B4PAs2Sb [R3m], (11-20) surface, 6.8 Å film / LDA (remark: doubtful: it includes the strain energy of another functional's geometry) / E_surf 1.59 J m⁻²
MgZrTa2O8 [P2], F substituting for O (site 2 of 4), 1 in 16 / r²SCAN (remark: doubtful: differences from other cells or methods may come from unequal k-meshes, smearings or other settings) / maximum spin magnetic moment on a single atom 0.263 μB
intermetallic HfCrAl6 [P4/mmm], nickel replacing chromium (Ni_Cr), 1-in-4 replacement / HSE06 / DOS within ~0.4 eV of E_F 0.241 states/eV per atom / spin polarization P close to the Fermi level -30.65 % / cell spin magnetic moment 7.392 μB / maximum spin magnetic moment on a single atom 3.459 μB
CsUCuS3 [Cmcm], As substituting for S (6-fold site), 1 in 18 / GGA-PBEsol / ΔE_sub 1.75 eV
intermetallic MnPtNi4 [P2/m] / r2SCAN+rVV10 / net magnetic moment μ 1.16 Bohr magnetons per atom
cesium yttrium fluoride Cs3YF6 [P-1], chlorine replacing fluorine (Cl_F) (site 1 of 3), 1-in-18 replacement / GGA-PBEsol / ΔE_sub 1.79 eV
I4 In1 Li1 O12, two-dimensional structure / HSE06 / calculated width of the largest electronic gap close to E_F 4.683 eV / calculated highest occupied to lowest unoccupied eigenvalue gap 4.683 eV
Cl2 Fr1 I1 [R-3m] / HSE06 / calculated minimum vertical band gap 3.803 eV / reciprocal of the direction-averaged inverse hole effective mass 1.703 m0
chromium titanium vanadium selenide CrTiVSe4 [P1], neutral selenium-site vacancy (v_Se) (next to 1 Cr, 2 Ti and 1 V), 35 atoms/cell / r2SCAN+rVV10 / DOS within ~0.4 eV of E_F 0.434 states/eV per atom / spin polarization P close to the Fermi level 72.94 % / cell spin magnetic moment 36.97 μB / maximum spin magnetic moment on a single atom 3.546 μB
Sr2YSbO6 [P21/c], (010) surface, 11.7 Å film / SG4 (remark: doubtful: it includes the strain energy of another functional's geometry) / E_surf 1.26 J m⁻²
B1 Ga2 N3 [Imm2], (100) surface, 4.4-Å-thick slab / r2SCAN+rVV10 / IP 5.57 eV
chalcopyrite copper indium sulfide [I-42d], selenium replacing copper (Se_Cu), 1-in-8 replacement / r²SCAN / ΔE_sub 2.46 eV
cadmium bismuth oxide CdBiO3 [R3] / SevenNet-l3i5 (machine-learned potential) / incompressibility 94 GPa
intermetallic Ba3Au4Cu2 [C2/m], (110) surface, 8.5-Å-thick slab / r²SCAN / DOS within ~0.2 eV of E_F 0.369 states/eV per atom
Cu8 Ge3 Si1 [I4mm] / PET-OMAD-S (machine-learned potential) / ω_max(Γ) of the simulation cell 307.5 1/cm / mixing enthalpy with respect to P4/nmm Cu2Ge and P4/nmm Cu2Si 3.775 meV per atom
intermetallic Nb3V [Fm-3m] / r²SCAN / cell length a 6.463 angstrom / density 8.112 g cm⁻³ / mean nearest-neighbour (NN) spacing 2.798 angstrom / min. internuclear distance 2.798 angstrom
gallium aluminum nitride Ga5AlN6 [C222], neutral nitrogen-site vacancy (V_N) (next to 4 Ga), 24 atoms/cell / GGA-PBEsol / calculated width of the largest electronic gap close to E_F 1.765 eV / calculated highest occupied to lowest unoccupied eigenvalue gap 0.000 eV
intermetallic CaMgGa2Al [I-4m2], (100) surface, 10.6-Å-thick slab / LDA / calculated E_gap 0.00 eV
intermetallic PdAl3 [Pnma], (100) surface, 10.1-Å-thick slab / HSE06 / calculated E_gap 0.00 eV
TaRu3B [Pm-3m], neutral Ru interstitial, 40-atom cell, from the pure elements / SG4 (remark: doubtful: it includes the strain energy of another functional's geometry) / defect formation energy 4.02 eV
Ga3 S1 Se1 Te1 [Cm], two-dimensional structure, 1 monolayer / HSE06+D3 / mean nearest-neighbour (NN) spacing 2.434 angstrom / geometric thickness (center to center of the outermost atoms) 4.955 angstrom / cell length a 3.816 angstrom / unit cell dimension b 19.72 angstrom
WRuNi2 [I-4m2] / r2SCAN+rVV10 / formation energy from the elements -0.02 eV per atom
intermetallic MnRhCoGa [F-43m] / GGA-PBEsol / formation energy from the elements -0.33 eV per atom
intermetallic Rh3Zn [I4/mmm], neutral zinc-site vacancy (V_Zn), 32 atoms/cell / r²SCAN / mean outward NN displacement Δr around the defect -0.038 angstrom / maximum host-atom displacement 0.049 angstrom
KTlI2 [R-3m], (11-20) surface, 9.8 Å film / HSE06 / mean nearest-neighbour (NN) spacing 3.379 angstrom / film thickness t from the outermost nuclear positions 7.471 angstrom / min. internuclear distance 3.336 angstrom
LaZnAl [C2/m], (100) surface, 7.6 Å film / r2SCAN+SOC (remark: doubtful: it includes the strain energy of another functional's geometry) / E_surf 1.26 J m⁻²
Bi2Se3O10 [C2/c], In substituting for Se (4-fold site), 1 in 6 / r2SCAN+rVV10 / ΔE_sub 1.46 eV
S1 Se4 Sr5 [I4/mmm], neutral strontium-site vacancy (V_Sr) (next to 4 S and 2 Se), 30 atoms/cell / r2SCAN+rVV10 (remark: doubtful: the moment doesn't fit the electron count, so bands are partly filled on this k-mesh) / cell spin magnetic moment 1.523 μB / maximum spin magnetic moment on a single atom 0.717 μB
intermetallic NbW5Mo2 [C2/m], neutral molybdenum-site vacancy (V_Mo), 24 atoms/cell / HISS / DOS within ~0.4 eV of E_F 0.417 states/eV per atom
intermetallic TiTaWAl [P4mm], (110) surface, 11.5-Å-thick slab / HSE06 / calculated E_gap 0.00 eV
C4 Mo2 Si1 Zr1 [P3m1], (11-20) surface, 6.8-Å-thick slab / HSE06 (remark: doubtful: it includes the strain energy of another functional's geometry) / E_surf 2.08 J m⁻²
niobium molybdenum germanide Nb6Mo5Ge [Immm], (001) surface, 6.8-Å-thick slab / HSE06 / E_vac − E_F 4.87 eV